DFT results

a-InGaZnO4 (cooling rate 270 K/ps), O atom (bonded to 1 Ga and 2 Zn at 1.81 to 1.99 Å), pristine structure from quench run 1; r²SCAN with semicore states (remark: such values missed their lab check; a learned potential made the glass); ¹⁷O NMR quadrupolar coupling parameter C_Q 4.99 MHz